First-principles data

Task: estimate the BLYP result for CaPb₂Te₃ (Immm, orthorhombic).
Answer: hole eff. mass (directional harmonic avg.) 0.178 m_e

Q: What does hybrid DFT (HSE06) give for Ta₂Ag₉Ni (P4/mmm, tetragonal)?
A: The magnetic moment is 0.38 μB/atom.

Task: estimate the MS1 result for Mg6ZnGa2 (P-62m).
Answer: electronic DOS in a window of about ±0.2 eV centered on the Fermi energy 0.453 states/eV per atom

Q: What does DFT (LDA) give for Pd₇Cu (Fm3̄m, cubic)?
A: The V/N is 13.8 Å³/atom.

Q: What does hybrid DFT (HSE06) give for SrMgF₄ (Cmcm, orthorhombic)?
A: The formation energy from the elements is -3.85 eV/atom.

Q: What does SCAN give for Al4N3As (Cm)?
A: The electronic DOS in a window of about ±0.2 eV centered on the Fermi energy is 0.030 states/eV per atom.

Task: estimate the DFT (r2SCAN) result for SnTe₂ (Fd3̄m, cubic).
Answer: Poisson's ratio (Voigt–Reuss–Hill average) 0.303, polycrystalline longitudinal sound velocity 2.521 km s⁻¹, transverse acoustic velocity v_T in polycrystalline form 1.341 km s⁻¹ and Debye temperature (elastic) 138.1 K

Task: estimate the hybrid DFT (HSE06) result for WCo₇ (Fm3̄m, cubic) (+1% (001) biaxial strain).
Answer: electronic DOS in a window of about ±0.2 eV centered on the Fermi energy 0.451 states/eV per atom, spin polarisation in the vicinity of the Fermi level 50.12 % and maximum spin magnetic moment on a single atom 1.905 μB

Q: What does DFT (r2SCAN) give for Pb2Al2O5 (Immm)?
A: The formation energy from the elements is -1.97 eV/atom.

Q: What does HSE06+D3 give for CTe₂ (Pbcn, orthorhombic)?
A: The V/N is 38.7 Å³/atom.

Task: estimate the MGGAC result for C20H17ClN2O4 (P1) (at 8 GPa) (remark: doubtful).
Answer: hole eff. mass (directional harmonic avg.) 2.168 m_e

Q: What does PET-OMat-S (machine-learned potential) give for ordered Sr₀.₈Ca₀.₂S (I4/mmm, tetragonal)?
A: The incompressibility is 50 GPa.